Calculated properties

[HSE06] MnCo2Pb [Fm-3m] (remark: doubtful; without LO-TO splitting): highest phonon wavenumber at q = 0 (without LO–TO splitting) = 191 cm^-1
[PBEsol] CuYS₂ [Pnma] (remark: without LO-TO splitting): highest phonon wavenumber at q = 0 (without LO–TO splitting) = 374 cm^-1
[HSE06] barium metatantalate [Pbam] (remark: doubtful: two programs disagree under PBEsol; without LO-TO splitting): highest phonon wavenumber at q = 0 (without LO–TO splitting) = 854 cm^-1
[PET-MAD-S 1.6 (machine-learned potential)] Sn₂Pt₂S₇Te [Cm], shear strain of +1.8% between the [001] and [010] directions (remark: without LO-TO splitting): highest phonon wavenumber at q = 0 (without LO–TO splitting) = 327 cm^-1
[LDA] HgZnSn₂Sb₄ [I4̄] (remark: without LO-TO splitting): highest phonon wavenumber at q = 0 (without LO–TO splitting) = 201 cm^-1
[HSE06] BaAuSn [P63/mmc], +0.75% biaxial strain in the (11-20) plane (remark: without LO-TO splitting): highest phonon wavenumber at q = 0 (without LO–TO splitting) = 148 cm^-1
[r2SCAN] Pd6Au2Mg3Cd [I4mm], on the lattice of Pd6Au2Zn3Cd (remark: without LO-TO splitting): highest phonon wavenumber at q = 0 (without LO–TO splitting) = 349 cm^-1
[MACE-MPA-0+D3(BJ) (machine-learned potential)] YBiO2S [P3m1] (remark: without LO-TO splitting): highest phonon wavenumber at q = 0 (without LO–TO splitting) = 449 cm^-1